Task: estimate the r2SCAN+rVV10 result for TaNbN<sub>2</sub>Cl<sub>2</sub> (No. 11).
Answer: density 5.92 g/cm³, energy above competing phases 28 meV/atom, cohesive energy 6.01 eV/atom and states at Fermi level 0.14 per eV per atom

Task: estimate the r²SCAN result for Cs3GaWO6 (C2) (no spin).
Answer: density 4.66 g/cm³ and cohesive energy 4.88 eV/atom

Q: What does r²SCAN give for Ba2ZnTeO6 (C2/m)?
A: The density is 6.63 g/cm³, the energy above competing phases is -41 meV/atom and the cohesive energy is 4.69 eV/atom.

As measured, LiN3 (C2/m) has a density of 1.83 g/cm³ (298 K).
Task: estimate the r²SCAN result for lithium azide (LiN<sub>3</sub>) (No. 12).
Answer: density 1.85 g/cm³

Task: estimate the r²SCAN result for ThRhP (I41md).
Answer: density 10.20 g/cm³, energy above competing phases 6 meV/atom and states at Fermi level 0.55 per eV per atom

Task: estimate the r²SCAN result for Ba2ZrSi2O8 (P-3).
Answer: density 4.20 g/cm³, energy above competing phases 60 meV/atom and cohesive energy 6.52 eV/atom

Q: What does r2SCAN+rVV10 give for Cs2SiP2 (Ibam)?
A: The density is 3.65 g/cm³ and the cohesive energy is 3.34 eV/atom.

Task: estimate the r2SCAN+rVV10 result for NaBiSn<sub>2</sub>Te<sub>4</sub> (No. 65).
Answer: density 6.38 g/cm³, energy above competing phases 5 meV/atom, cohesive energy 3.04 eV/atom and states at Fermi level 0.00 per eV per atom

Task: estimate the r²SCAN result for Th<sub>2</sub>PtGe<sub>2</sub> (No. 115).
Answer: density 10.43 g/cm³, cohesive energy 6.02 eV/atom and states at Fermi level 0.314 per eV per atom

Q: What does r2SCAN+rVV10 give for Ba<sub>3</sub>B<sub>2</sub>Se<sub>6</sub> (No. 167)?
A: The density is 4.64 g/cm³, the energy above competing phases is 35 meV/atom and the cohesive energy is 4.64 eV/atom.

Q: What does r²SCAN give for RbHClF (Pmn21)?
A: The density is 2.58 g/cm³ and the energy above competing phases is 0 meV/atom.

Task: estimate the r²SCAN result for KSr<sub>2</sub>Rh (No. 164).
Answer: density 2.88 g/cm³, energy above competing phases 98 meV/atom, cohesive energy 2.53 eV/atom and states at Fermi level 0.52 per eV per atom

Task: estimate the r²SCAN result for HfAl<sub>5</sub> (No. 65).
Answer: density 5.20 g/cm³, energy above competing phases 76 meV/atom, cohesive energy 4.27 eV/atom and states at Fermi level 0.55 per eV per atom

Task: estimate the r²SCAN result for RbCdSb (No. 198).
Answer: density 4.63 g/cm³, energy above competing phases 63 meV/atom and cohesive energy 1.91 eV/atom

Task: estimate the r²SCAN result for RbLa<sub>2</sub>CuTeSe<sub>3</sub> (No. 63).
Answer: density 5.24 g/cm³, energy above competing phases 8 meV/atom and cohesive energy 4.54 eV/atom

Q: What does r²SCAN give for Bi<sub>2</sub>TeF<sub>4</sub> (No. 166)?
A: The density is 8.71 g/cm³, the energy above competing phases is 136 meV/atom and the cohesive energy is 3.40 eV/atom.

Q: What does r2SCAN+rVV10 give for KGeI<sub>3</sub> (No. 4)?
A: The density is 4.39 g/cm³ and the cohesive energy is 2.72 eV/atom.

Task: estimate the r2SCAN+U result for Ca2CoTaO6 (C2/m) (no spin).
Answer: density 6.24 g/cm³

Q: What does r²SCAN give for LiMg<sub>2</sub>Sb (No. 225)?
A: The density is 3.24 g/cm³, the energy above competing phases is 402 meV/atom, the cohesive energy is 2.01 eV/atom and the states at Fermi level is 0.37 per eV per atom.

Task: estimate the r²SCAN result for Cs<sub>3</sub>CaF<sub>5</sub> (No. 71).
Answer: density 4.28 g/cm³ and cohesive energy 4.28 eV/atom

Q: What does r²SCAN give for RbGeClF<sub>3</sub> (No. 8)?
A: The density is 3.38 g/cm³ and the cohesive energy is 3.88 eV/atom.

Task: estimate the r²SCAN result for Sr<sub>2</sub>NbO<sub>4</sub> (No. 123).
Answer: density 5.34 g/cm³, energy above competing phases 41 meV/atom, cohesive energy 6.09 eV/atom and states at Fermi level 0.17 per eV per atom

Q: What does r²SCAN give for LiMgNiSi (No. 216)?
A: The density is 3.88 g/cm³, the cohesive energy is 3.48 eV/atom and the states at Fermi level is 0.32 per eV per atom.

In the lab, NbIr (P4/mmm) shows a density of 15.2 g/cm³ (L1_0).
Task: estimate the r²SCAN result for L10 NbIr.
Answer: density 14.95 g/cm³, energy above competing phases -2 meV/atom, cohesive energy 7.34 eV/atom and states at Fermi level 0.77 per eV per atom